First-principles data

- Cl atom loss from gas-phase MoCl4Br⁻ to give MoCl3Br⁻: ωB97M-V//ωB97X-D3(BJ) (remark: not checked against measurements; far from the other functionals) D(0 K) 3.15 eV
- gas-phase dissociation SnCl3(OiPr)⁻ → SnCl3⁻ + OiPr: ωB97M-V//ωB97X-D3(BJ) (remark: not checked against measurements) D(0 K) 1.28 eV
- gas-phase dissociation EtSH⁺ → CH3CH2S⁺ (rearranged) + H, parent molecule: ethanethiol: ωB97M-V//ωB97X-D3(BJ) (remark: not checked against measurements) D(0 K) 1.63 eV
- gas-phase dissociation TeMeCl⁺ → TeCl + CH3⁺: ωB97M-V//ωB97X-D3(BJ) (remark: not checked against measurements) D(0 K) 3.63 eV
- the gas-phase dissociation Mo(O)H2⁺ → MoH2 + O⁺: ωB97M-V//ωB97X-D3(BJ) (remark: not checked against measurements) D(0 K) 11.80 eV
- gas-phase dissociation MnCp⁺ → Mn + Cp⁺: ωB97M-V//ωB97X-D3(BJ) (remark: not checked against measurements; unsure, as CCSD(T) disagrees) D(0 K) 3.90 eV
- gas-phase dissociation GaMe2(AsH3)⁺ → GaMe2⁺ + AsH3: ωB97M-V//ωB97X-D3(BJ) (remark: not checked against measurements) D(0 K) 0.81 eV
- gas-phase dissociation Hf(iPr)Cl3⁻ → HfCl3 + iPr⁻: ωB97M-V//ωB97X-D3(BJ) (remark: not checked against measurements) D(0 K) 4.11 eV
- SiH3 neutral loss (PH2(SiH3)⁻ → PH2⁻, gas phase): ωB97M-V//ωB97X-D3(BJ) (remark: not checked against measurements; the ion is at best metastable) D(0 K) 1.21 eV
- breakup of the free AuI⁺ molecular ion into atomic gold and I⁺: ωB97M-V//ωB97X-D3(BJ) (remark: not checked against measurements; includes a large, rough spin-orbit shift) D(0 K) 3.65 eV
- dissociation of ZrF3(NH2)⁺ into ZrF3 and NH2⁺ in the gas phase: ωB97M-V//ωB97X-D3(BJ) (remark: not checked against measurements) D(0 K) 5.66 eV
- gas-phase I-loss channel [ZnClI]⁺ → [ZnCl]⁺ + I: ωB97M-V//ωB97X-D3(BJ) (remark: not checked against measurements) D(0 K) 2.16 eV
- gas-phase dissociation ScH2(NH2)⁺ (rearranged) → ScH2 + NH2⁺: ωB97M-V//ωB97X-D3(BJ) (remark: not checked against measurements) D(0 K) 8.59 eV
- gas-phase dissociation tBuCOOH⁺ → CH3C(CH2)(CH3)C(O)OH⁺ (rearranged) + H, parent molecule: pivalic acid: ωB97M-V//ωB97X-D3(BJ) (remark: not checked against measurements) D(0 K) 1.12 eV
- gas-phase dissociation Ru(allyl)Br(CO)2⁻ → RuBr(CO)2 + allyl⁻: ωB97M-V//ωB97X-D3(BJ) (remark: not checked against measurements) D(0 K) 3.84 eV
- gas-phase dissociation TaCl3(OEt)⁺ → TaCl2(OEt)⁺ + Cl: ωB97M-V//ωB97X-D3(BJ) (remark: not checked against measurements) D(0 K) 4.70 eV
- gas-phase dissociation SeH(NHMe)⁺ → SeH⁺ + NHMe: ωB97M-V//ωB97X-D3(BJ) (remark: not checked against measurements) D(0 K) 3.92 eV
- gas-phase dissociation WCl5(SMe2)⁻ → WCl4(SMe2) + Cl⁻: ωB97M-V//ωB97X-D3(BJ) (remark: not checked against measurements; far from the other functionals) D(0 K) 2.33 eV
- the gas-phase dissociation Sb(iPr)Cl2⁻ → Sb(iPr)Cl + Cl⁻: ωB97M-V//ωB97X-D3(BJ) (remark: not checked against measurements) D(0 K) 1.47 eV
- gas-phase dissociation MoCl(PMe3)⁻ → Mo(PMe3)⁻ + Cl: ωB97M-V//ωB97X-D3(BJ) (remark: not checked against measurements) D(0 K) 5.34 eV
- the gas-phase dissociation W(CO)4(CNMe)⁻ → W(CO)4⁻ + CNMe, CNMe: methyl isocyanide: ωB97M-V//ωB97X-D3(BJ) (remark: not checked against measurements) D(0 K) 1.79 eV
- gas-phase dissociation WF5(NEt2)⁺ → WF4(NEt2)⁺ + F: ωB97M-V//ωB97X-D3(BJ) (remark: not checked against measurements; the ion is at best metastable) D(0 K) 3.06 eV
- gas-phase dissociation TiF2(NMe2)⁻ → TiF2⁻ + NMe2: ωB97M-V//ωB97X-D3(BJ) (remark: not checked against measurements; a ground state's spin is unsure) D(0 K) 3.02 eV
- dissociation of gaseous IrCl(PF3)⁺ into Ir(PF3) and Cl⁺: ωB97M-V//ωB97X-D3(BJ) (remark: not checked against measurements) D(0 K) 7.59 eV
- the gas-phase dissociation NiPr⁺ (rearranged) → CH3CHN + CH3⁺, parent molecule: isopropylnitrene: ωB97M-V//ωB97X-D3(BJ) (remark: not checked against measurements) D(0 K) 4.21 eV
- gas-phase dissociation AlMe2(NEtMe)⁺ → AlMe(NEtMe)⁺ + CH3: ωB97M-V//ωB97X-D3(BJ) (remark: not checked against measurements) D(0 K) 1.84 eV
- gas-phase dissociation TiCl3(NEtMe)⁻ → TiCl2(NEtMe)⁻ + Cl: ωB97M-V//ωB97X-D3(BJ) (remark: not checked against measurements) D(0 K) 4.98 eV
- gas-phase fragmentation of the SrH2⁻ anion to H⁻ and neutral SrH: ωB97M-V//ωB97X-D3(BJ) (remark: not checked against measurements) D(0 K) 2.30 eV
- gas-phase dissociation TMDSO⁺ → CH3SiH(O)CH3⁺ (rearranged) + SiHMe2, parent molecule: 1,1,3,3-tetramethyldisiloxane: ωB97M-V//ωB97X-D3(BJ) (remark: not checked against measurements) D(0 K) 1.48 eV
- gas-phase dissociation Y(SMe)3⁺ → Y(SMe)2 + SMe⁺: ωB97M-V//ωB97X-D3(BJ) (remark: not checked against measurements) D(0 K) 5.06 eV
- gas-phase dissociation InF3(OMe2)⁺ (in loosely held pieces) → InF2(OMe2) + F⁺: ωB97M-V//ωB97X-D3(BJ) (remark: not checked against measurements) D(0 K) 11.74 eV
- breakup of the free MoCl⁺ molecular ion into atomic molybdenum and Cl⁺: ωB97M-V//ωB97X-D3(BJ) (remark: not checked against measurements) D(0 K) 8.84 eV